| formula | functional | energy from the start [eV] |
|---|---|---|
| Si: silicon with 2 Pt and 2 H added, in charge state −2, structure f5dfc7 | PBEsol | -0.23 |